First-principles data

Crystal & Method & Remark & Energy per atom to add monolayer 2 from the unstrained bulk metal [eV] \\
\hline
pseudomorphic Pt/c-TaN(100) with a clean substrate surface & RPBE & the same calculation in r2SCAN+rVV10 missed its lab check on wetting; depends on the slab's thickness, as the crystal is unstable; a layer relaxed to another structure in this method; includes a change of the substrate itself; a soft, vacancy-free slab, unlike the real crystal & 0.44 \\